Computed values

LDA + Kubo-Greenwood on PBEsol geometries gives chemical (antisite) disorder in MoSi2 in I4/mmm, no. 139 (LRO parameter S = 0.76 (S = 1 ordered, S = 0 random), ferromagnetic starting moments, static lattice, direction-averaged) (remark: not checked against measurements; the true value may be far higher, owing to localization; the host has few or slow carriers, so it may be off severalfold; run without spin, though such a defect may be magnetic; relaxed without spin) a spin-resolved residual resistivity for spin aligned with the starting magnetization of 790 μΩ-cm and a residual electrical resistivity of the down-spin subband alone (initial moments taken as spin up) of 790 μΩ-cm.